Simulation summary

According to r2SCAN+rVV10, ordered SrTe<sub>0.2</sub>Se<sub>0.8</sub> (110) (I4/m) (top layer half a layer of SrTe, then SrSe) has an energy of occupied surface states above the valence band maximum of 0.23 eV and a half the trace of the surface stress tensor (tensile positive) of 0.6 N/m.